## NiAl (nickel monoaluminide) [Pm$\bar{3}$m], under uniaxial tension along [110], all other stress components relaxed
DFT (r2SCAN) results
remark: past the first instability in r2SCAN
dilatation at 10% applied strain in tension: 5.6 %
dilatation at 12.5% applied strain in tension: 7.2 %
dilatation at 15% applied strain in tension: 8.8 %
dilatation at 17.5% applied strain in tension: 10.5 %
dilatation at 20% applied strain in tension: 12.3 %
dilatation at 22.5% applied strain in tension: 14.1 %

## C [Fd-3m], in biaxial tension in (111), equal strains in the plane, free along its normal
DFT (r2SCAN) results
relative volume change at 12% biaxial strain: 24.4 %
relative volume change at 14% biaxial strain: 28.7 %
relative volume change at 16% biaxial strain: 33.1 %
relative volume change at 18% biaxial strain: 37.6 %
relative volume change at 20% biaxial strain: 42.1 %
relative volume change at 22% biaxial strain: 46.8 %

## ZnO (zinc oxide) [P6$_{3}$mc], wurtzite phase, under pure shear stress on the (10$\bar{1}$0) plane in the [0001] direction
DFT (r2SCAN) results
volumetric strain at a shear strain of 1.4%: 0.0 %
volumetric strain at a shear strain of 3.5%: -0.1 %
volumetric strain at a shear strain of 7%: -0.2 %
volumetric strain at a shear strain of 10.5%: -0.5 %
volumetric strain at a shear strain of 14%: -0.9 %
volumetric strain at a shear strain of 17.5%: -1.4 %

## NiSi [Pnma], MnP-type structure, axes b < a < c, in tension along [010], other stresses relaxed
DFT (r2SCAN) results
dilatation at 18.8% applied strain in tension: -1.8 %
dilatation at 20% applied strain in tension: -2.1 %

## Cu [Fm-3m], under a constant hydrostatic tension of 2 GPa, in tension along [111], other stresses relaxed, stress and strain counted from the hydrostatic state
DFT (r2SCAN) results
remark: past the first instability in r2SCAN
dilatation at 22.5% applied strain in tension: 15.4 %
dilatation at 25% applied strain in tension: 17.4 %
dilatation at 27.5% applied strain in tension: 19.3 %

## Si [Fd-3m], ordered alloy with Se on 1 of 16 Si sites, neutral Si15Se cell of symmetry F-43m, in tension along [111], other stresses relaxed
DFT (r2SCAN) results
remark: the structure may change to another form before the highest stress
dilatation at 15% applied strain in tension: 9.3 %
dilatation at 17.5% applied strain in tension: 11.4 %
dilatation at 18.8% applied strain in tension: 12.6 %
dilatation at 20% applied strain in tension: 13.9 %

## GaN (gallium nitride) [P6$_{3}$mc], ordered Sc-for-Ga substitution (1 per 2 Ga sites), wurtzite phase, neutral GaScN$_{2}$ cell with P3m1 symmetry, Sc ordered in complete (0001) layers, under uniaxial tensile stress along [0001]
DFT (r2SCAN) results
dilatation at 15% applied strain in tension: 8.0 %
dilatation at 17.5% applied strain in tension: 10.1 %
dilatation at 18.9% applied strain in tension: 11.3 %
dilatation at 20% applied strain in tension: 12.3 %
dilatation at 21.2% applied strain in tension: 13.6 %
dilatation at 22.5% applied strain in tension: 14.9 %

## Ta (tantalum) [Im$\bar{3}$m], uniaxial tension along [111] superimposed on a constant hydrostatic pressure of 4 GPa, other stress components relaxed, stress and strain relative to the hydrostatic state
DFT (r2SCAN) results
dilatation at 1% applied strain in tension: 0.3 %
dilatation at 2.5% applied strain in tension: 0.9 %
dilatation at 5% applied strain in tension: 1.7 %
dilatation at 7.5% applied strain in tension: 2.4 %
dilatation at 8.8% applied strain in tension: 2.5 %

## TaN [Fm-3m], in shear on (001) along [110], other stresses relaxed
DFT (r2SCAN) results
remark: in r2SCAN the structure is unstable, or nearly so, even before it's strained
volumetric strain at a shear strain of 1.4%: 0.0 %
volumetric strain at a shear strain of 3.5%: 0.0 %
volumetric strain at a shear strain of 7%: 0.1 %
volumetric strain at a shear strain of 10.5%: 0.2 %
volumetric strain at a shear strain of 14%: 0.3 %
volumetric strain at a shear strain of 15.8%: 0.3 %

## GaAs (gallium arsenide) [F$\bar{4}$3m], ordered Al-for-Ga substitution (1 per 4 Ga sites), charge-neutral Ga$_{3}$AlAs$_{4}$ cell with P$\bar{4}$3m symmetry, sheared on the (111) plane in the [11$\bar{2}$] direction, remaining stresses relaxed to zero
DFT (r2SCAN) results
volumetric strain at a shear strain of 1.4%: 0.0 %
volumetric strain at a shear strain of 3.5%: 0.0 %
volumetric strain at a shear strain of 7%: -0.1 %
volumetric strain at a shear strain of 10.5%: -0.2 %
volumetric strain at a shear strain of 14%: -0.4 %
volumetric strain at a shear strain of 17.5%: -0.7 %

## Al (aluminum) [Fm$\bar{3}$m], under uniaxial tension along [110], all other stress components relaxed
DFT (r2SCAN) results
dilatation at 15% applied strain in tension: 5.1 %
dilatation at 17.5% applied strain in tension: 5.5 %

## AlN (aluminum nitride) [P6$_{3}$mc], ordered Ga-for-Al substitution (1 per 6 Al sites), hexagonal wurtzite, P31m-symmetric Al$_{5}$GaN$_{6}$ cell with no net charge, shear deformation in the (10$\bar{1}$0)[$\bar{1}$2$\bar{1}$0] system, otherwise stress-free
DFT (r2SCAN) results
volumetric strain at a shear strain of 21%: -1.8 %
volumetric strain at a shear strain of 24.5%: -2.8 %
volumetric strain at a shear strain of 26.2%: -3.3 %
volumetric strain at a shear strain of 28%: -4.0 %

## Ga$_{2}$O$_{3}$ (gallium oxide) [C2/m], isostructural with β-Ga2O3, a > c > b, 104° between a and c, [001] tensile strain under uniaxial stress conditions
DFT (r2SCAN) results
dilatation at 1% applied strain in tension: 0.3 %
dilatation at 2.5% applied strain in tension: 0.8 %
dilatation at 5% applied strain in tension: 1.3 %
dilatation at 6.2% applied strain in tension: 1.4 %
dilatation at 7.5% applied strain in tension: 1.1 %
dilatation at 7.8% applied strain in tension: 0.8 %

## SiO2 [P3121], α-quartz structure, in tension along [10-10], other stresses relaxed
DFT (r2SCAN) results
remark: past the peak, where the crystal may have given way
dilatation at 45% applied strain in tension: 11.4 %

## CoSi$_{2}$ (cobalt disilicide) [Fm$\bar{3}$m], fluorite lattice, [111] tensile loading under constant 4 GPa hydrostatic confinement, all other strains free to relax, stress and strain as increments from the hydrostatic preload
DFT (r2SCAN) results
remark: the structure may change to another form before the highest stress
dilatation at 9.4% applied strain in tension: 3.1 %
dilatation at 10% applied strain in tension: 3.3 %
dilatation at 12.5% applied strain in tension: 4.4 %
dilatation at 15% applied strain in tension: 5.8 %
dilatation at 17.5% applied strain in tension: 7.2 %
dilatation at 20% applied strain in tension: 8.6 %

## HfO2 [P21/c], baddeleyite structure, axes a < b < c, β = 100°, in shear on (011) along [100], other stresses relaxed
DFT (r2SCAN) results
volumetric strain at a shear strain of 11.8%: -0.4 %